DFT results

Within r2SCAN+rVV10, Na replacing Cd in thallium cadmium chloride (TlCdCl₃) (Pnma) is found to have a spectral width of the emission at room temperature of 0.55 eV and a HR factor of the defect of 44.7.
As on Se's site in RbLaSe2 (R-3m) was studied in r2SCAN+rVV10, where its spectral width of the emission at room temperature equals 0.37 eV and its HR factor of the defect equals 24.1.
S replacing Cl in Ruddlesden-Popper cesium tetrachlorocadmate was studied in r²SCAN, where its spectral width of the emission at room temperature equals 0.50 eV and its HR factor of the defect equals 44.3.